We ran r²SCAN on the hcp Ru(0001)/NaCl-type TiN(001)/hcp Ru(0001) double interface enclosing 6 atomic planes of TiN (bottom/middle/top, surface cell ratio 16:11:16, ε_max = 2.1%, in-plane rotation of close-packed rows between adjacent crystals 4° (lower interface), 4° (upper interface)) (remark: an idealized interface; a lower structure may exist) and found that its d_int (TiN to upper Ru) is 2.24 Å, its minimum N-Ru distance at the interface between the TiN and the upper Ru is 2.16 Å and its minimum Ti-Ru distance at the interface between the TiN and the upper Ru is 2.42 Å.
We ran r²SCAN on the 3C polytype of SiC (F-43m) in which nitrogen substitutes for 1.56% of the silicon atoms (7.6×10²⁰ dopants per cm³) (ordered neutral dopants, r2SCAN lattice parameters of the pristine host, site symmetry 3m, spin-orbit coupling neglected) (remark: not checked against measurements; one dopant per cell can't show mixed charge states) and found that its ratio of free-carrier concentration in the host bands to dopant concentration is 0.00.